BiGeTe₃ in P3̄1m (evaluated at temperature T = 600 K) was studied in r²SCAN+rVV10, where its a-axis κph within one 100 nm crystallite equals 0.97 W/m·K, its lattice thermal conductivity κL of an individual 100 nm crystallite along the b axis equals 0.97 W/m·K and its grain-interior phonon thermal conductivity parallel to c at 100 nm grain size equals 0.33 W/m·K. Within DFT-r2SCAN, LiErW₂O₈ in P2/c is found to have a highest phonon frequency ω_max of 936 1/cm, a maximum ωLO(Γ) of 936 1/cm, a first moment of the normalized phonon density of states of 383 1/cm, a Debye temp. (from avg. phonon frequency) of 735 K, a largest phonon band gap of 17 1/cm and an E_ZPE of 71.3 meV per atom.